* FeCrSi2 (P2_1), +1.5% axial strain in the [100] direction: PBE density of states within about 0.2 eV of the Fermi level 0.765 states/eV per atom, spin polarisation near the Fermi level -19.60 %, largest spin moment on one atom 0.696 μB
* AgScOSe (Pmm2), external pressure of 2 GPa: LDA density of states within about 0.2 eV of the Fermi level 0.266 states/eV per atom